Simulation summary

Formula & Symmetry & Method & Formation energy from the elements [eV/atom] \\
\hline
ordered Sn0.5Ge0.5O2 & P21/c & SevenNet-0 (machine-learned potential) & -1.65 \\
SnMgO2 & P4/nmm & MACE-MPA-0+D3(BJ) (machine-learned potential) & -1.91 \\